Calculated properties

Sc2GaN3 in I4/mmm, tetragonal, P = 9 GPa
functional: DFT (PBEsol)
lowest Γ-point phonon frequency excluding acoustic modes (imaginary reported as negative): 110.5 cm-1
lattice thermal conductivity at 300 K, averaged over x, y and z: 8.368 W/(m K)
lattice contribution to the thermal conductivity normal to the c axis at 300 K: 10.61 W/(m K)
κ_L along the c axis at 300 K: 3.875 W/(m K)
average lattice thermal conductivity of the isotopically pure crystal at 300 K: 8.378 W/(m K)

LaAlPAs in P-4m2, tetragonal
functional: DFT (PBEsol)
lowest Γ-point phonon frequency excluding acoustic modes (imaginary reported as negative): -43.33 cm-1